With HSE06 hybrid DFT, we obtain for Cd2 S2 Te1 Zn1 (#156) a calculated E_g of 0.53 eV. With HISS, we obtain for a slab model of the (001) surface of RbTiSe2 (rubidium titanium selenide) (about 8 Å thick (on the ordered crystal's own axes), with S for the outermost Se) a calculated E_g of 2.21 eV. With DFT (PBEsol), we obtain for a (11-20) slab of ZrTiB4 (zirconium titanium boride) (#191) (6.2 Å film) a calculated E_g of 0.00 eV. With evGW0@r2SCAN, we obtain for AuN2Te (P-1) a calculated E_g of 2.14 eV. With DFT (PBEsol), we obtain for a Ba1 Si1 Te3(100) slab (#2) (11.3 Å film) a calculated E_g of 1.05 eV. Calculations on Ga2 Ge2 O7 (#12) with HSE12 yield a calculated E_g of 5.03 eV. With HSE06 hybrid DFT, we obtain for a (010) slab of Y2Zr2O7 (yttrium zirconium oxide) (#12) (14.1 Å film) a calculated E_g of 5.13 eV. With GW (G₀W₀@PBEsol), we obtain for a (010) slab of Ca2MgS3 (calcium magnesium sulfide) (#71) (13.8 Å film) a calculated E_g of 4.69 eV. With HSE06 hybrid DFT, we obtain for Fe1 S1 Sb1 (#14) a calculated E_g of 1.38 eV. Calculations on a (110) slab of K2LiGaAs2 (potassium lithium gallium arsenide) (#64) (14.4 Å film) with HISS yield a calculated E_g of 1.76 eV. Calculations on a (100) slab of BaSrSi (barium strontium silicide) (#62) (12.6 Å film) with r2SCAN meta-GGA yield a calculated E_g of 0.29 eV. Calculations on RbKAgP (rubidium potassium silver phosphide) (#11) with HSE06 hybrid DFT yield a calculated E_g of 1.85 eV.